Within r2SCAN meta-GGA, ZrSc₄Ag (P4/mmm) (on the lattice of MgSc4Zr) is found to have an electrical resistivity at 300 K of 98.6 micro-ohm cm.